Rb2MoOBr5 in I4mm, in the Cs2MoOBr5 lattice | DD-PBE0 | net magnetization: 0.11 Bohr magnetons per atom
CaCd2La in Fm-3m | vdW-DF-cx | DOS within ~0.2 eV of E_F: 0.704 states/eV per atom | mean Fermi speed: 4.737 10⁵ m/s